DFT results

crystal & space group & system & method & result & expt. \\
\hline
ScPt2Ni & Cmmm & - & PBEsol+DMFT & maximum PM-phase persistent d-shell moment 0.320 Bohr magnetons; maximum short-time (τ = 0) d-shell moment 1.029 Bohr magnetons; quasiparticle mass enhancement factor m*/mb 1.724 & - \\
Heusler MnCo2Si & Fm-3m & +1% (001) biaxial strain & HSE & total magnetic moment per atom 1.3 Bohr magnetons per atom & unstrained MnCo2Si (Fm-3m): saturation moment per atom 1.27 μB \\
Si6CSn2Ge3 & C2 & +1.6% (001) biaxial strain & BEEF-vdW & lowest zone-center optical phonon frequency (negative if imaginary) 76.03 cm-1 & - \\
Ru3PtAl4 & Pmmm & - & r²SCAN & density 9.370 g/cm³; mean nearest-neighbour (NN) spacing 2.559 Å; a-axis lattice constant 3.038 Å; unit-cell parameter b 4.199 Å; c 8.421 Å; average distance from the Pt site to its 14 nearest neighbors 2.774 Å & - \\
Ga3AlAsSb3 & P3m1 & -2% uniaxial strain along [11-20] & PET-OMAD-S (machine-learned potential) & lowest zone-center optical phonon frequency (negative if imaginary) 36.35 cm-1 & - \\
Co3Ag2Ni & C2/m & - & r²SCAN & total magnetic moment per atom 1.0 Bohr magnetons per atom & - \\
TiRh2Sn & Fmmm & - & r2SCAN+SOC & average volume per atom 16 Å^3/atom & - \\
ScSF & P4/nmm & - & Hartree-Fock+SOC & average volume per atom 15 Å^3/atom & - \\